Simulation summary

transition-state theory on rev-vdW-DF2//r2SCAN+rVV10 run on TiN(100) (clean surface), reaction RuO4 → RuO3* + O* at a full inhibitor layer of butylphosphonic acid (bound by BuPO3H2 → PC4H10O3* + ½ H2; 5.6 per nm²), less one molecule per cell,, 1.78 nm² surface unit cell, gas-phase pressure of 10 Pa (remark: not checked against measurements; a surface atom is drawn up, over an unknown barrier; from a constrained structure, not a true saddle; its electronic state is in doubt; the adsorbed precursor is ionized, so this holds only at about one per cell; with estimated vibrations) finished: log10(r_net / s⁻¹) per site at 150 °C, competing reactions neglected = 4.3, log10(r_net / s⁻¹) per site at 250 °C, competing reactions neglected = 4.3, log10(r_net / s⁻¹) per site at 350 °C, competing reactions neglected = 4.2